Within RPBE, migration of interstitial H along the Σ3 (112) symmetric tilt grain boundary about [1-10] in CsCl-structured RuAl (remark: not checked against measurements) is found to have a segregation energy from the same defect in bulk RuAl (negative if bound) of -0.30 eV.